Computed values

We ran optB88-vdW//rev-vdW-DF2 on CH₂CH(ads) → CH₂C(ads) + H(ads) on the Ir(211) surface (remark: the same calculation in rev-vdW-DF2 missed its lab check) and found that its activation energy (Ea) relative to the adsorbed reactant state is 0.65 eV.

When an N atom (bonded to 2 C and Zr, and to Ti of the surface; one of 3 alike) of intact adsorbed Zr(NMe2)4 on bare (100) face of TiN (surface coverage 0.86 nm⁻²) is calculated with r²SCAN+rVV10, the N–C bond length is 1.46 angstrom, the N–Zr bond length is 2.21 angstrom, the distance from adsorbate N to the bonded surface Ti atom is 2.28 angstrom and the height z (z = 0 at the top heavy atom of the adsorbate-free surface) is 2.3 angstrom.

We ran PBE0-D3(BJ)//ωB97X-D3(BJ) on the GaBr + O⁺ + 2e⁻ channel in the electron ionization of gas-phase GaOBr (remark: not checked against measurements) and found that its thermodynamic threshold energy at 0 K is 16.81 eV.

When the reaction N-H* + HfCp(NMe2)3 → N-Hf(C5H5)(NMe2)2* + HNMe2 (HfCp(NMe2)3 = (cyclopentadienyl)tris(dimethylamido)hafnium) at a full inhibitor layer of butylamine (bound by BuNH2 → C4H11N*; 1.7 per nm²), less one molecule per cell, on amorphous Si3N4 with 4.3 NH2 and 4.3 NH per nm² (1.16 nm² cell) is calculated with HSE06-D3(BJ)//r²SCAN+rVV10 (remark: not checked against measurements; its edge-sharing tetrahedra may be unusually reactive; one patch of a glass that a learned potential made; the slab has a lower form), the TS energy relative to separated reactants is -0.26 eV, the energy barrier with respect to the adsorbed state is 1.00 eV, the transition-state destabilization by the inhibitor (positive if raised), inhibited minus uninhibited surface at their respective best sites is 0.33 eV and the E(separated products) − E(separated reactants) is -1.06 eV.

When the P–F complex (P_{Si}–F_{O}) in quartz (SiO₂) [P3₂21] (C1-symmetric defect with net charge 0) is calculated with r²SCAN, the average P–O bond length over 3 bonds to the defect P is 1.624 angstrom, the F–Si bond length at the defect is 1.575 angstrom and the net μ_spin is 0 μ_B.

When P trapped at a vacancy in Rh [Fm-3m] (P next to 12 Rh, including the vacancy's formation, P taken from P2 gas) is calculated with r²SCAN (remark: not checked against measurements), the solution energy without ZPE correction is -1.28 eV.

When H + TaBr₅ → HBr + TaBr₄ (abstraction, gas phase) is calculated with ωB97X-D3(BJ), the entropy of reaction at 298 K and 1 bar is 55.2 J/(mol K) and the ΔZPE of reaction is 13.2 kJ mol⁻¹.

When the reaction O(g) → O(surface) on 2D MoS₂ (one monolayer thick) after uptake of 5.7 O atoms per nm² (surface area of 1.40 nm² per cell) is calculated with r²SCAN+rVV10 (remark: not checked against measurements; a rebuilt layer, which a real surface needn't reach), the avg. reaction energy, zero to current coverage is -3.87 eV.